Computed values

At the r²SCAN level, O₆Sr₂TeZn (space group C2/m) shows an average distance between Sr and its 5 nearest neighbours of 2.617 angstrom.
According to r²SCAN, BaCdO₆RuSr (space group Cm) has an average distance between Sr and its 5 nearest neighbours of 2.594 angstrom and an average distance between Ba and its 5 nearest neighbours of 2.730 angstrom.
At the r²SCAN level, CaO₆SrTi₂ (space group Imm2) shows an average distance between Sr and its 5 nearest neighbours of 2.579 angstrom.